Calculated properties

| Crystal | Symmetry | System | Functional | Remark | Result | observed |
|---|---|---|---|---|---|---|
| potassium lanthanum molybdenum oxide (KLaMo$_{2}$O$_{8}$) | #12 | (110) surface plane, another termination | r2SCAN+rVV10 | - | specific surface energy 0.7 J m⁻² | - |
| Ag$_{2}$HgSSe$_{3}$Sn | #1 | - | r2SCAN+rVV10 | - | theoretical minimum direct energy gap 0.44 eV | - |
| ScZr2In | P4/mmm | - | DFT (PBEsol) | - | modulus of rigidity (G) 45 GPa; E 116 GPa | - |
| thorium titanate | #12 | - | r2SCAN+U | - | D$_{calc}$ 6.04 g/cm³; energy above the convex hull of competing phases 2 meV per atom | density = 6.08 g/cm³ (β, brannerite, single crystal, from lattice constants, X-ray) |
| magnesium titanium oxide (Mg$_{3}$Ti$_{9}$O$_{20}$) | #8 | - | DFT (PBEsol) | - | bulk modulus K 174 GPa | - |
| O$_{6}$SbScZn$_{2}$ | #146 | - | DD-r2SCANH with spin-orbit coupling | - | theoretical energy gap 5.6 eV | - |
| thorium manganese phosphide (Th$_{2}$Mn$_{12}$P$_{7}$) | #174 | (10$\bar{1}$0) surface plane | DFT (r2SCAN) | on the Mn2P side of (10−10), next to Mn | r2SCAN final-state (FS) energy of H$_{2}$ split into neighbouring adsorbates -1.44 eV | - |
| anti-ThCr2Si2-type Ce2BiO2 | I4/mmm | - | r2SCAN+rVV10 | - | largest site-resolved magnetic moment 0.77 μ_B; magnetic polarization J 0.00 T; absolute spin polarisation at the Fermi level 0.00 % | - |
| lithium manganese titanium oxide (Li$_{5}$Mn$_{9}$TiO$_{20}$) | #1 | - | r2SCAN+U | - | magnetic moment 0.0 μB per atom | - |
| Mn-Ag-Au compound MnAg$_{20}$Au$_{15}$ | #25 | - | DFT (r2SCAN) | - | V/N 17 Å³/atom | - |
| scandium nickel germanide (Sc$_{6}$Ni$_{16}$Ge$_{7}$) | #225 | - | DFT (r2SCAN) | - | bulk modulus K 162 GPa | - |
| HfMnSi2 | Pbam | - | DFT (r2SCAN) | - | bulk modulus K 150 GPa | - |